DFT results

According to DD-PBE0 on HSE06 geometries, N incorporated on the O sublattice in B1 magnesia (charge +2, spin 1/2, about C2v symmetry, nucleus: Mg with 6 O at 2.04 to 2.29 Å, 3.06 Å from the atom with the most spin, mean of 2 alike) (remark: this charge is never the stable one; the isotropic part lacks core polarization) has an isotropic hyperfine constant a(²⁵Mg) of -1.46 MHz and a magnesium-25 anisotropic HFCC b defined by A∥ = a_iso + 2b of -0.31 MHz.
At the DD-PBE0 on HSE06 geometries level, Mg on Si's site next to interstitial H in 4H-SiC [P63mc] (4H polytype, charge 0, spin 1/2, on the quasi-cubic site of Si, about C1 symmetry, nucleus: Mg with 1 H at 1.75 Å and 5 C at 2.00 to 2.60 Å, part of the defect, 2.07 Å from the atom with the most spin) (remark: rough, as it's sensitive to the k-mesh; the isotropic part lacks core polarization) shows an isotropic hyperfine constant a(²⁵Mg) of 6.52 MHz and a magnesium-25 anisotropic HFCC b defined by A∥ = a_iso + 2b of -3.77 MHz.
According to HSE06, Mg incorporated on the Si sublattice paired with F incorporated on the O sublattice in low quartz (silicon dioxide) (charge 0, spin 1/2, about C1 symmetry, nucleus: Mg with 3 O at 1.82 to 1.99 Å and 1 F at 1.95 Å, part of the defect, 1.99 Å from the atom with the most spin) (remark: HSE06, which gave the structure, may spread the hole too far; the isotropic part lacks core polarization) has an isotropic hyperfine constant a(²⁵Mg) of 3.20 MHz and a magnesium-25 anisotropic HFCC b defined by A∥ = a_iso + 2b of -0.29 MHz.
According to PBEsol on HSE06 geometries, Mg on Hf's site in monoclinic HfO2 [P21/c] (charge -1, spin 1/2, about C1 symmetry, nucleus: Mg with 6 O at 2.02 to 2.25 Å, part of the defect, 2.17 Å from the atom with the most spin) (remark: this charge is never the stable one; the isotropic part lacks core polarization) has an isotropic hyperfine constant a(²⁵Mg) of 1.95 MHz and a magnesium-25 anisotropic HFCC b defined by A∥ = a_iso + 2b of -0.16 MHz.